Simulation summary

Within SevenNet-l3i5 (machine-learned potential), CoNi2Ga (P4/mmm) is found to have a ΔH_f of -0.2 eV per atom.